Calculated properties

When the etch step *Hf + *OH + HCl(g) + H2O(g) → *Hf-Cl + H2O(g) + H2O(g) (HCl turning OH into H2O, with H2O as the proton's relay) on hydroxylated monoclinic HfO2(-111), with 2.3 terminal OH and 2.3 bridging OH per nm² (1.31 nm² cell) is calculated with r2SCAN+rVV10 (remark: not checked against measurements), the initial-state coadsorption energy E$_{coads}$ for both molecules (negative values indicate binding) is -1.55 eV, the reaction energy ΔE = E(separated products) − E(separated reactants) is -0.14 eV, the lowest reaction energy found among the sites, separated reactants to separated products is -0.46 eV and the ΔE$_{rxn}$ (separated reactants → adsorbed products, before desorption) is -2.81 eV.

When the etch step (*O)SiF3 + HF(g) + H2O(g) → *OH + H2O(g) + SiF4(g) (HF breaking the last Si-O back bond, with H2O as the proton's relay; once the site has reacted with 1 HF) on α-quartz SiO2(0001) with 9.7 F per nm² (1.44 nm² cell) is calculated with HSE06-D3(BJ)//r2SCAN+rVV10 (remark: not checked against measurements), the E(slab with both reactants co-adsorbed) − E(slab) − ΣE(isolated molecules) is -0.72 eV, the reaction energy ΔE$_r$ (free reactants → free products) is -0.08 eV, the ΔE (separated reactants → adsorbed products) is -1.11 eV and the product desorption energy (total for both gas molecules) is 1.03 eV.

We ran r2SCAN+rVV10 on the etch step (*N)3Si(NH2) + HF(g) + H2O(g) → (*N)3SiF + H2O(g) + NH3(g) (HF replacing NH2, with H2O as the proton's relay) on amorphous Si$_3$N$_4$ functionalized with NH$_2$ (4.3/nm²) and NH (4.3/nm²) (reacting Si initially has N nearest neighbors at 1.72, 1.75, 1.77 and 1.77 Å and loses its bond to the one at 1.72 Å, 1.16 nm² cell) (remark: not checked against measurements; one patch of a glass that a learned potential made; one site of one small amorphous model; the surface is metastable, as it has a lower form) and found that its E(slab with both reactants co-adsorbed) − E(slab) − ΣE(isolated molecules) is -1.69 eV.

When the etch step (*Si)2(*SiH)Si(OH) + H2O(g) + NH3(g) → (*Si)2Si(OH)2 + *SiH2 + NH3(g) (H2O breaking the Si-Si dimer bond, with NH3 as the proton's relay) on (2×1) Si(100) with H on every dimer atom, one each (simulation cell with a 1.18 nm² cross-section parallel to the surface) is calculated with HSE06-D3(BJ)//r2SCAN+rVV10 (remark: not checked against measurements), the initial-state coadsorption energy E$_{coads}$ for both molecules (negative values indicate binding) is -0.92 eV, the reaction energy ΔE = E(separated products) − E(separated reactants) is -0.98 eV, the ΔE$_{rxn}$ (separated reactants → adsorbed products, before desorption) is -1.55 eV and the desorption energy (E$_{des}$) of the gas-phase product is 0.58 eV.

When the etch step *In + *OH + HCl(g) + H2O(g) → *In-Cl + H2O(g) + H2O(g) (HCl turning OH into H2O, with H2O as the proton's relay, with its Cl going to In) on amorphous InGaZnO$_4$ with an OH coverage of 6.9 nm⁻² (simulation cell with a 1.16 nm² cross-section parallel to the surface) is calculated with RPBE//r2SCAN+rVV10 (remark: not checked against measurements; one patch of a glass that a learned potential made; the surface is metastable, as it has a lower form), the initial-state coadsorption energy E$_{coads}$ for both molecules (negative values indicate binding) is -0.17 eV, the reaction energy ΔE = E(separated products) − E(separated reactants) is -0.91 eV, the ΔE$_{rxn}$ (separated reactants → adsorbed products, before desorption) is -1.42 eV and the ΔE$_{des}$ for both gaseous products is 0.51 eV.

When the etch step (*C)3Si(OH) + HF(g) + HF(g) → (*C)2SiF(OH) + *CH + HF(g) (HF breaking the Si-C back bond, with a second HF as the proton's relay) on (0001) face of 4H-SiC with every outermost silicon atom terminated by a single OH (computational cell spanning 0.98 nm² in the surface plane) is calculated with r2SCAN+rVV10 (remark: not checked against measurements; on the hexagonally stacked one of this polytype's two terraces), the E(slab with both reactants co-adsorbed) − E(slab) − ΣE(isolated molecules) is -1.11 eV, the reaction energy ΔE$_r$ (free reactants → free products) is 1.42 eV, the energy of the separated products relative to the separated reactants for the best site found is 1.32 eV, the ΔE (separated reactants → adsorbed products) is 0.93 eV and the desorption energy of the gas-phase product is 0.49 eV.

We ran RPBE//r2SCAN+rVV10 on the etch step (*Ge)3GeH + H2O(g) + NH3(g) → (*Ge)3Ge(OH) + H2(g) + NH3(g) (H2O replacing H, with NH3 as the proton's relay) on (111) surface of germanium with every outermost atom terminated by a single hydrogen atom (computational cell spanning 1.25 nm² in the surface plane) (remark: not checked against measurements) and found that its E(slab with both reactants co-adsorbed) − E(slab) − ΣE(isolated molecules) is 0.00 eV, its reaction energy ΔE$_r$ (free reactants → free products) is 0.12 eV, its ΔE (separated reactants → adsorbed products) is 0.10 eV and its product desorption energy (total for both gas molecules) is 0.02 eV.

When the etch step *InF2 + *O + HF(g) + HF(g) → *InF2-F + *O-H + HF(g) (HF splitting its H-F bond over InF2 and O, with a second HF as the proton's relay) on fluorinated (111) facet of bixbyite-phase In$_2$O$_3$ with 3.4 bridge-bonded F per nm² (computational cell spanning 1.78 nm² in the surface plane) is calculated with rev-vdW-DF2//r2SCAN+rVV10 (remark: not checked against measurements), the E(slab with both reactants co-adsorbed) − E(slab) − ΣE(isolated molecules) is -1.46 eV, the reaction energy ΔE$_r$ (free reactants → free products) is -0.85 eV, the ΔE (separated reactants → adsorbed products) is -1.51 eV and the desorption energy of the gas-phase product is 0.66 eV.

When the etch step *Zr + *OH + HF(g) + HF(g) → *Zr-F + HF(g) + H2O(g) (HF turning OH into H2O, with a second HF as the proton's relay) on hydroxylated monoclinic ZrO$_2$ ($\bar{1}$11) slab, 4.5 bridging OH per nm² (simulation cell with a 1.33 nm² cross-section parallel to the surface) is calculated with r2SCAN+rVV10 (remark: not checked against measurements), the initial-state coadsorption energy E$_{coads}$ for both molecules (negative values indicate binding) is -1.97 eV, the reaction energy ΔE = E(separated products) − E(separated reactants) is -0.51 eV, the ΔE$_{rxn}$ (separated reactants → adsorbed products, before desorption) is -2.50 eV and the ΔE$_{des}$ for both gaseous products is 1.99 eV.

We ran rev-vdW-DF2//r2SCAN+rVV10 on the etch step *In + *PH + HCl(g) + H2O(g) → *In-Cl + *PH-H + H2O(g) (HCl splitting its H-Cl bond over In and PH, with H2O as the proton's relay) on InP(100)-(2×2), ending in P dimers with one H each (1.39 nm² cell) (remark: not checked against measurements) and found that its initial-state coadsorption energy E$_{coads}$ for both molecules (negative values indicate binding) is -0.82 eV, its reaction energy ΔE = E(separated products) − E(separated reactants) is -0.99 eV, its ΔE$_{rxn}$ (separated reactants → adsorbed products, before desorption) is -1.14 eV and its desorption energy (E$_{des}$) of the gas-phase product is 0.16 eV.